Y-Pt-Sn compound YPt2Sn (space group P63/mmc) | HISS | DOS near EF (about ±0.2 eV) 0.338 states/eV per atom
LaPdSn2 (space group Cmcm), (001) surface, 4.6 Å film | r²SCAN | DOS near EF (about ±0.2 eV) 0.860 states/eV per atom
Ba-Mg-Pt-Au compound BaMg2PtAu (space group I4mm), (100) face, 8.7 Å thick layer | r²SCAN | DOS near EF (about ±0.2 eV) 0.401 states/eV per atom
Ti5Co3Al2 (space group P4/mmm) | PBEsol+SOC | DOS near EF (about ±0.2 eV) 1.040 states/eV per atom | maximum local spin moment 0.477 μB | maximum absolute local orbital moment 0.019 μB
Cu2SnS3, (010) film, about 11 Å thick (on the ordered crystal's own axes), with Te for the outermost S | r²SCAN | DOS near EF (about ±0.2 eV) 0.117 states/eV per atom
Au-Al compound Au3Al2 (space group R-3m), (10-11) face, 10.5 Å thick layer | PBEsol | DOS near EF (about ±0.2 eV) 0.403 states/eV per atom
Ca3RhGa3Ge2 (space group P-62m) | PBEsol | DOS near EF (about ±0.2 eV) 0.580 states/eV per atom
ScGeTe3 (space group P21/m) | rVV10 | DOS near EF (about ±0.2 eV) 0.531 states/eV per atom
indium bismuth telluride InBi3Te4 (space group I4/mmm), (100) face, 12.8 Å thick layer | r²SCAN (remark: doubtful) | DOS near EF (about ±0.2 eV) 0.470 states/eV per atom
Ir-Rh-Zn compound IrRh2Zn (space group I-4m2) | r2SCAN+SOC | DOS near EF (about ±0.2 eV) 0.684 states/eV per atom | average vF 3.382 10⁵ m/s
Lu-Pt compound Lu2Pt (space group Pnma), (010) face, 9.2 Å thick layer | HSE06 | DOS near EF (about ±0.2 eV) 0.663 states/eV per atom
CaAuAl (space group P4/nmm), (100) surface, 15.0 Å film | r²SCAN (remark: doubtful) | DOS near EF (about ±0.2 eV) 0.547 states/eV per atom
Sc-Pt-In compound Sc2Pt2In (space group P4/mbm), (101) face, 12.1 Å thick layer | r²SCAN (remark: doubtful) | DOS near EF (about ±0.2 eV) 0.634 states/eV per atom
ytterbium gold silicide YbAu2Si2 (space group I4/mmm), (100) face, 8.5 Å thick layer | r²SCAN (remark: doubtful) | DOS near EF (about ±0.2 eV) 1.182 states/eV per atom
chromium phosphide CrP2, (100) slab, thickness ≈ 7 Å, W substituted for the outermost Cr | PBEsol+SOC | DOS near EF (about ±0.2 eV) 0.554 states/eV per atom
YCuBC(100) surface (space group P4/nmm), 3.5 Å thick layer | HSE06 (remark: doubtful) | DOS near EF (about ±0.2 eV) 0.285 states/eV per atom
Ba-Ir-Pt-Ga compound BaIrPtGa2 (space group P4/nmm), (100) face, 8.7 Å thick layer | r2SCAN-L | DOS near EF (about ±0.2 eV) 0.436 states/eV per atom
Nb-V-Mn compound NbVMn2 (space group P4/mmm), (110) face, 6.2 Å thick layer | vdW-DF2 | DOS near EF (about ±0.2 eV) 1.067 states/eV per atom | DOS spin polarization near EF -21.62 % | maximum local spin moment 0.961 μB
Sr-Ir-In compound SrIrIn2 (space group Cmcm), (001) face, 16.1 Å thick layer | LDA | DOS near EF (about ±0.2 eV) 0.539 states/eV per atom
niobium gallium carbide Nb2GaC (space group R-3m) | r2SCAN+D3(BJ)-ATM | DOS near EF (about ±0.2 eV) 0.433 states/eV per atom | average vF 5.041 10⁵ m/s
Co2AgSn4 (space group R-3m), (10-11) surface, 10.7 Å film | BEEF-vdW | DOS near EF (about ±0.2 eV) 0.773 states/eV per atom
scandium titanium arsenide Sc4TiAs5 (space group I4/m), (110) face, 11.9 Å thick layer | HSE06 | DOS near EF (about ±0.2 eV) 0.223 states/eV per atom
scandium arsenide Sc2As (space group P4/nmm), (001) face, 7.4 Å thick layer | r2SCAN+D3(BJ)-ATM | DOS near EF (about ±0.2 eV) 0.925 states/eV per atom
Y-Co-Sn compound YCoSn (space group Pnma), (100) face, 14.4 Å thick layer | LDA | DOS near EF (about ±0.2 eV) 0.783 states/eV per atom